{"formula": "AgClCs2", "sg": "Cmcm, #63", "xc": "DFT-PBEsol", "incompressibility [GPa]": 10}
{"formula": "Co3Ag2Al3", "sg": "C2", "case": "neutral Al-on-Ag antisite (next to 2 Ag, 6 Al and 4 Co), 32-atom cell, from the pure elements", "xc": "AM05", "remark": "doubtful: it includes the strain energy of another functional's geometry", "defect formation enthalpy ΔHf [eV]": -0.49}
{"formula": "Cr2InCl6", "sg": "P-31m", "case": "(10-11) surface, 12.7 Å film", "xc": "hybrid DFT (HSE06)", "maximum spin magnetic moment on a single atom [Bohr magnetons]": 3.561}
{"formula": "PtSn3Sr3", "sg": "P-1, #2", "xc": "vdW-DF2", "density of states within about 0.4 eV of the Fermi energy [states/eV per atom]": 0.460}
{"formula": "K3Na3Pt3SbTe5", "sg": "Cm, #8", "case": "middle pair", "xc": "DFT (r2SCAN)", "net μ_spin per cell [Bohr magnetons]": 2, "maximum spin magnetic moment on a single atom [Bohr magnetons]": 0.253, "pair binding energy (negative = bound) [eV]": 0.018}
{"formula": "N8Nb3Ti4V", "sg": "Cm, #8", "xc": "MS0", "density of states within about 0.4 eV of the Fermi energy [states/eV per atom]": 0.411}
{"formula": "AlCoPt2", "sg": "I4/mmm, #139", "xc": "DFT-PBEsol", "a-axis length [angstrom]": 3.874, "unit cell dimension c [angstrom]": 7.198}
{"formula": "Ni3Ti-type Pd3Ti", "case": "platinum atom occupying a titanium lattice site (site 1 of 2), 1 of 12 replaced", "xc": "optPBE-vdW", "density of states within about 0.4 eV of the Fermi energy [states/eV per atom]": 0.469}
{"formula": "Ca3N", "sg": "P63/mcm", "case": "neutral H interstitial, 24-atom cell, Ca-rich", "xc": "DFT (r2SCAN)", "defect formation enthalpy ΔHf [eV]": -0.71}
{"formula": "Al8PAs5Sb2", "sg": "Cm", "case": "neutral Sb vacancy (site 1 of 2), 48-atom cell, from the pure elements", "xc": "MS0", "remark": "doubtful: it includes the strain energy of another functional's geometry", "defect formation enthalpy ΔHf [eV]": 2.73}
{"formula": "ordered In0.6Al0.4N", "sg": "R-3m, #166", "case": "neutral vacant nitrogen site (site 3 of 3), relative to the pure elements, supercell of 40 atoms", "xc": "SevenNet-0+D3(BJ) (machine-learned potential)", "defect formation enthalpy ΔHf [eV]": 2.86}
{"formula": "hcp cobalt metal", "sg": "P63/mmc, #194", "case": "substitutional vanadium atom, 1 of 36 replaced", "xc": "DFT-PBEsol", "remark": "doubtful", "density of states within about 0.4 eV of the Fermi energy [states/eV per atom]": 1.003, "electron spin polarization in an energy window around EF [%]": -41.62, "net μ_spin per cell [Bohr magnetons]": 51.94, "maximum spin magnetic moment on a single atom [Bohr magnetons]": 1.661}